DFT results

Compound & Symmetry & System & Theory & Remark & Result \\
\hline
Mn3PtN & P-4m2 & neutral He interstitial defect, 40-atom cell & DFT-PBEsol & - & largest shift of a host atom 0.392 Å \\
Mg2PdAu8 & C2/m & (001) slab, 18.6 Å film & r2SCAN+rVV10 & - & density of states within about 0.2 eV of the Fermi level 0.294 states/eV per atom \\
Al5AsSb4 & I-4 & neutral vacancy on the Al sublattice (next to 4 Sb), 40-atom cell & DFT-r2SCAN & - & mean outward shift of the defect site's first shell of neighbours -0.247 Å; largest shift of a host atom 0.258 Å \\
Heusler MnCo2Ge & - & Pt-on-Ge substitution, 1 in 8 & vdW-DF & doubtful: it includes the strain energy of another functional's geometry & substitution energy 0.55 eV \\
Sc2Ni6Si & C2/m & - & DFT-r2SCAN & - & density of states within about 0.2 eV of the Fermi level 0.536 states/eV per atom \\
SrLa3Au4 & P4/mmm & - & AM05 & - & density of states within about 0.4 eV of the Fermi level 0.812 states/eV per atom \\
Ag2HgGeSeTe3 & Cm & - & DFT-PBEsol & - & density of states within about 0.2 eV of the Fermi level 0.089 states/eV per atom \\
Hf10NiPd & C2/m & - & SevenNet-0 (machine-learned potential) & doubtful: it relaxed to a cell whose proportions differ from the given one's by over 8% & bulk modulus 111 GPa \\
MgRh2Si & Cmcm & neutral vacancy on the Si sublattice, 24-atom cell & DFT-PBEsol & - & density of states within about 0.4 eV of the Fermi level 0.605 states/eV per atom \\
W4C3 & R-3m & (11-20) slab, 6.0 Å film & DFT-r2SCAN & - & surface energy 2.49 J/m2 \\
Hf3Pd2In3 & P-62m & (10-10) slab, 12.9 Å film & DFT-r2SCAN & - & mean distance to the nearest neighbour 2.768 Å; distance between the film's outermost nuclei 11.24 Å; shortest distance between two atoms 2.655 Å \\
Ru4FeGa5 & P4/mmm & (110) slab, 6.3 Å film & DFT-PBEsol & - & surface energy 1.85 J/m2 \\